r²SCAN run on P on Si's site with added H near the interface of SiO2 on the polar faces of 4H-SiC, 0.8 Å into the 4H-SiC from interface 1, the Si face, (0001), of 4H-SiC against SiO2 (remark: one site in one model; its depth differs with its charge; the same calculation in HSE06 missed its lab check) finished: defect level (+1/0) above E_V of 4H-SiC = 2.30 eV